Computed values

At the WC+SOC level, C15 ZrMo2 (#227) shows a density of states within about 0.2 eV of the Fermi energy of 0.551 states/eV per atom.

At the r2SCAN meta-GGA level, 3R-calcium disilicide (-2.4% [11-20] uniaxial strain) shows a density of states within about 0.2 eV of the Fermi energy of 0.186 states/eV per atom, an avg. Fermi velocity vF of 4.072 10⁵ m/s, a free-carrier plasma energy averaged over all directions of 2.162 eV, a ρ × λ (directional average) of 48.86 10⁻¹⁶ Ω m², an E_strain of 5.302 meV/atom and a uniaxial stress σ (positive in tension) of -3.264 GPa.

According to WC, L12 LuAl3 (Pm-3m) has a density of states within about 0.2 eV of the Fermi energy of 0.321 states/eV per atom and an avg. Fermi velocity vF of 7.489 10⁵ m/s.

According to PW91, the tungsten molybdenum silicide WMoSi4 (#65) has a density of states within about 0.2 eV of the Fermi energy of 0.082 states/eV per atom.

According to rev-vdW-DF2, hexagonal niobium diboride (+0.5% [0001] uniaxial strain) has a density of states within about 0.2 eV of the Fermi energy of 0.350 states/eV per atom, an avg. Fermi velocity vF of 8.165 10⁵ m/s, an E_strain of 0.261 meV/atom and a uniaxial stress σ (positive in tension) of 1.605 GPa.

According to DFT-LDA, Hf2MoC2N (#107) has a density of states within about 0.2 eV of the Fermi energy of 0.350 states/eV per atom.

At the DFT (PBEsol) level, AuCu3-type YIn3 (Pm-3m) (-0.5% biaxial strain in the (001) plane) shows a density of states within about 0.2 eV of the Fermi energy of 0.443 states/eV per atom, an avg. Fermi velocity vF of 7.184 10⁵ m/s, a free-carrier plasma energy averaged over all directions of 6.466 eV, a free-carrier plasma energy in the ab plane of 6.510 eV, an ωp ∥ c of 6.376 eV and a ρ × λ (directional average) of 10.82 10⁻¹⁶ Ω m².

At the PBE+SOC level, Rb (Im-3m) (-0.8% biaxial strain in the (001) plane) shows a density of states within about 0.2 eV of the Fermi energy of 0.763 states/eV per atom, an avg. Fermi velocity vF of 8.063 10⁵ m/s, a free-carrier plasma energy averaged over all directions of 4.326 eV, a free-carrier plasma energy in the ab plane of 4.333 eV, an ωp ∥ c of 4.311 eV and a ρ × λ (directional average) of 22.28 10⁻¹⁶ Ω m². Experiment gives unstrained Rb (Im-3m) a plasma energy of 3.65 eV (from optical plasma edge, core polarisation neglected).

At the WC level, HgZnAs (F-43m) shows a density of states within about 0.2 eV of the Fermi energy of 0.584 states/eV per atom and an avg. Fermi velocity vF of 7.157 10⁵ m/s.

According to r2SCAN meta-GGA, the zirconium hafnium niobium nitride ZrHfNb2N4 (#187) has a density of states within about 0.2 eV of the Fermi energy of 0.363 states/eV per atom, a G_VRH of 171.5 GPa, a Young's modulus (Voigt–Reuss–Hill average) of 431.0 GPa, an elastic stiffness coefficient c11 of 548.7 GPa, an elastic stiffness coefficient c12 of 181.1 GPa and an elastic stiffness coefficient c13 of 149.7 GPa.

At the r2SCAN meta-GGA level, the Ni-Ga compound Ni2Ga3 (#164) ((0001)-plane biaxial strain: +1%) shows a density of states within about 0.2 eV of the Fermi energy of 0.266 states/eV per atom, a free-carrier plasma energy averaged over all directions of 5.470 eV, a free-carrier plasma energy in the ab plane of 5.858 eV, an ωp ∥ c of 4.596 eV, a ρ × λ (directional average) of 13.51 10⁻¹⁶ Ω m² and a (ρλ)_ab of 11.91 10⁻¹⁶ Ω m².

At the DFT (PBEsol) level, the Ta-Mo-W compound TaMoW2 (#123) shows a density of states within about 0.2 eV of the Fermi energy of 0.379 states/eV per atom, a G_VRH of 127.2 GPa, a Young's modulus (Voigt–Reuss–Hill average) of 331.9 GPa, an elastic stiffness coefficient c11 of 447.5 GPa, an elastic stiffness coefficient c12 of 222.7 GPa and an elastic stiffness coefficient c13 of 182.1 GPa.

According to DFT (PBEsol), 211 MAX phase vanadium aluminum carbide (at 6 gigapascals) has a density of states within about 0.2 eV of the Fermi energy of 0.526 states/eV per atom.

According to r2SCAN meta-GGA, D022 titanium trialuminide (#139) (at 6 gigapascals) has a density of states within about 0.2 eV of the Fermi energy of 0.388 states/eV per atom and an avg. Fermi velocity vF of 5.100 10⁵ m/s.

According to DFT (PBEsol), WGeSi (I4mm) has a density of states within about 0.2 eV of the Fermi energy of 0.156 states/eV per atom, an avg. Fermi velocity vF of 5.031 10⁵ m/s, a G_VRH of 167.4 GPa, a Young's modulus (Voigt–Reuss–Hill average) of 397.1 GPa, an elastic stiffness coefficient c11 of 385.1 GPa and an elastic stiffness coefficient c12 of 134.4 GPa.

According to r2SCAN meta-GGA, CaF2-type cobalt disilicide (+1% [110] uniaxial strain) has a density of states within about 0.2 eV of the Fermi energy of 0.323 states/eV per atom, an avg. Fermi velocity vF of 7.811 10⁵ m/s, an E_strain of 0.884 meV/atom and a uniaxial stress σ (positive in tension) of 2.323 GPa.

According to revTPSS, the strontium zinc antimonide SrZn2Sb2 (#164) (cell parameters taken from CaZn2Sb2) (remark: doubtful) has a density of states within about 0.2 eV of the Fermi energy of 0.042 states/eV per atom.

According to r2SCAN+SOC, Mo3Ag (P4/mmm) has a density of states within about 0.2 eV of the Fermi energy of 0.699 states/eV per atom and an avg. Fermi velocity vF of 5.863 10⁵ m/s.

At the PW91 level, rock-salt scandium arsenide (#225) ((001)-plane biaxial strain: -2%) shows a density of states within about 0.2 eV of the Fermi energy of 0.134 states/eV per atom.

According to r2SCAN meta-GGA, B2 ScRu ((001)-plane biaxial strain: -0.5%) has a density of states within about 0.2 eV of the Fermi energy of 0.784 states/eV per atom, an avg. Fermi velocity vF of 5.936 10⁵ m/s, a free-carrier plasma energy averaged over all directions of 7.567 eV, a free-carrier plasma energy in the ab plane of 7.567 eV, an ωp ∥ c of 7.565 eV and a ρ × λ (directional average) of 6.624 10⁻¹⁶ Ω m².

At the DFT (PBEsol) level, the niobium vanadium ruthenium carbide NbVRuC (#187) shows a density of states within about 0.2 eV of the Fermi energy of 0.706 states/eV per atom, a G_VRH of 78.96 GPa, a Young's modulus (Voigt–Reuss–Hill average) of 215.3 GPa, an elastic stiffness coefficient c11 of 400.0 GPa, an elastic stiffness coefficient c12 of 202.0 GPa and an elastic stiffness coefficient c13 of 170.5 GPa.

At the DFT-LDA level, B2 rhodium aluminide (cell parameters taken from RhGa) shows a density of states within about 0.2 eV of the Fermi energy of 0.311 states/eV per atom and an avg. Fermi velocity vF of 5.247 10⁵ m/s.

According to r2SCAN meta-GGA, the lead silicide Pb2Si (#225) has a density of states within about 0.2 eV of the Fermi energy of 0.414 states/eV per atom and an avg. Fermi velocity vF of 7.771 10⁵ m/s.

According to DFT (PBEsol), WC-type zirconium monotelluride (remark: doubtful) has a density of states within about 0.2 eV of the Fermi energy of 0.147 states/eV per atom.

At the revPBE level, TaMo3 (P4/mmm) (on the lattice of WMo3) (remark: doubtful) shows a density of states within about 0.2 eV of the Fermi energy of 0.508 states/eV per atom.

According to DFT-LDA, alpha-scandium has a density of states within about 0.2 eV of the Fermi energy of 1.928 states/eV per atom, an avg. Fermi velocity vF of 2.455 10⁵ m/s, a free-carrier plasma energy averaged over all directions of 3.973 eV, a free-carrier plasma energy in the ab plane of 3.251 eV, an ωp ∥ c of 5.120 eV and a ρ × λ (directional average) of 8.615 10⁻¹⁶ Ω m².

At the DFT (PBE) level, TaNb2CN2 (#156) shows a density of states within about 0.2 eV of the Fermi energy of 0.395 states/eV per atom.

At the LAK level, A15 V3Sb (#223) (remark: doubtful) shows a density of states within about 0.2 eV of the Fermi energy of 0.478 states/eV per atom.

According to DFT-LDA, Heusler LuCu2In (Fm-3m) (on the lattice of ZrCu2In) has a density of states within about 0.2 eV of the Fermi energy of 0.302 states/eV per atom and an avg. Fermi velocity vF of 7.296 10⁵ m/s.

According to DFT (PBEsol), VB (vanadium monoboride) (#63) (cell parameters taken from MoB) has a density of states within about 0.2 eV of the Fermi energy of 0.376 states/eV per atom, an avg. Fermi velocity vF of 3.360 10⁵ m/s, a free-carrier plasma energy averaged over all directions of 3.737 eV and a ρ × λ (directional average) of 13.59 10⁻¹⁶ Ω m².

According to LAK, AlWCAs (P3m1) has a density of states within about 0.2 eV of the Fermi energy of 0.555 states/eV per atom and an avg. Fermi velocity vF of 6.112 10⁵ m/s.

According to r2SCAN meta-GGA, AlB2-type titanium diboride ((0001)-plane biaxial strain: -1.5%) has a density of states within about 0.2 eV of the Fermi energy of 0.121 states/eV per atom, a free-carrier plasma energy averaged over all directions of 3.940 eV, a free-carrier plasma energy in the ab plane of 4.033 eV, an ωp ∥ c of 3.749 eV, a ρ × λ (directional average) of 21.74 10⁻¹⁶ Ω m² and a (ρλ)_ab of 20.10 10⁻¹⁶ Ω m².